First-principles data

According to DFT (r2SCAN), TlCrS2 in R3m has an enthalpy of formation of -0.8 eV/atom.
At the DFT (r2SCAN) level, Li₃Pa₃VSe₈ in R3̄m, rhombohedral shows a N(EF) with SOC of 0.68 per eV per atom.